| formula | space group | system | functional | remark | result |
|---|---|---|---|---|---|
| Co₂Tb₃Ge₄(001) surface | C2/m | - | RPBE | - | DFT-RPBE adsorption energy E_ads of H -0.83 eV; RPBE adsorption energy of OH -1.72 eV; RPBE adsorption energy difference ΔE_H − ΔE_OH 0.89 eV |
| AlCo₃Fe₂(101̄2) surface | P3̄m1 | slab: large | RPBE | - | DFT-RPBE adsorption energy E_ads of H -0.61 eV |
| AuBa(101) surface | Pnma | slab: large | RPBE | relaxed again to a volume 8% larger than its try's | DFT-RPBE adsorption energy E_ads of H -0.204 eV |
| CeNiCuGe2 | P4/nmm | (112) surface | RPBE | - | DFT-RPBE adsorption energy E_ads of H -0.43 eV; RPBE adsorption energy of CH₃ 0.59 eV; RPBE adsorption energy difference ΔE_H − ΔE_CH₃ -1.01 eV |
| Sn₃Ce₄O₄(101) surface | Amm2 | - | RPBE | relaxed again into space group Cm | DFT-RPBE adsorption energy E_ads of H -0.08 eV |
| Co₂Fe₂Ge(011̄5) surface | R3̄m | - | RPBE | - | DFT-RPBE adsorption energy E_ads of H -0.51 eV; DFT-RPBE adsorption energy E_ads of N -0.55 eV; ΔE_H* − ΔE_N* (RPBE) 0.041 eV |
| inverse Heusler CoFe₂Si(110) surface | F4̄3m | - | RPBE | - | DFT-RPBE adsorption energy E_ads of H -0.67 eV; DFT-RPBE adsorption energy E_ads of S -2.22 eV; ΔE_H* − ΔE_S* (RPBE) 1.55 eV |
| massicot (PbO) | - | (100) surface | RPBE | - | DFT-RPBE adsorption energy E_ads of H 1.34 eV |
| Ba3ZrTi2O9 | P63/mmc | (10-10) surface | RPBE | - | DFT-RPBE adsorption energy E_ads of H -0.04 eV; RPBE adsorption energy of CH₃ 1.30 eV; RPBE adsorption energy difference ΔE_H − ΔE_CH₃ -1.34 eV |
| GaCoZr(112̄1) surface | P6̄2m | - | RPBE | - | DFT-RPBE adsorption energy E_ads of H -0.79 eV; RPBE adsorption energy of NH -0.89 eV; RPBE adsorption energy difference ΔE_H − ΔE_NH 0.10 eV |
| MoSiB | Cmcm | (010) surface, slab: large | RPBE | - | DFT-RPBE adsorption energy E_ads of H 0.03 eV |
| Sn₄PtPd₁₅(115) surface | P4/mmm | - | RPBE | - | DFT-RPBE adsorption energy E_ads of H -0.47 eV; DFT-RPBE adsorption energy E_ads of S -1.392 eV; ΔE_H* − ΔE_S* (RPBE) 0.92 eV |
| tetragonal Mn₂B(211) surface | I4/mcm | - | RPBE | - | DFT-RPBE adsorption energy E_ads of H -0.64 eV; RPBE adsorption energy of OH -0.67 eV; RPBE adsorption energy difference ΔE_H − ΔE_OH 0.03 eV |
| WVO₄(001) surface | Pbcn | - | RPBE | - | DFT-RPBE adsorption energy E_ads of H 0.08 eV; DFT-RPBE adsorption energy E_ads of S -0.02 eV; ΔE_H* − ΔE_S* (RPBE) 0.10 eV |
| Co₂FeB(110) surface | Pnma | - | RPBE | - | DFT-RPBE adsorption energy E_ads of H -0.572 eV; RPBE adsorption energy of CO -1.57 eV; RPBE adsorption energy difference ΔE_H − ΔE_CO 1.00 eV |
| Er2CoGa3 | P63/mmc | (10-11) surface | RPBE | - | DFT-RPBE adsorption energy E_ads of H -0.60 eV |